DFT results

PBEsol predicts that YCr2AlO6 (space group R3) (R3 order with 100% unlike pairs) has a maximum local spin moment of 2.517 Bohr magnetons.
HSE06 predicts that CsVCl6 (space group F-43m) has a crystallographic density Dx of 2.317 g cm⁻³, an average distance from each atom to its closest neighbor of 2.432 Å, a lattice parameter a of 10.44 Å and a d_min(V–any atom) of 2.249 Å.
SevenNet-l3i5 (machine-learned potential) gives Ac2SeTeCl2 (space group P-3m1) (remark: without LO-TO splitting) a highest Γ-point phonon frequency of 234 cm-1.
PET-OMat-S+D3(BJ) (machine-learned potential) gives SbAsTe3 (space group Pm) (Pm order with 67% unlike pairs) an energy relative to the ordered P21/m structure of 6.143 meV per atom.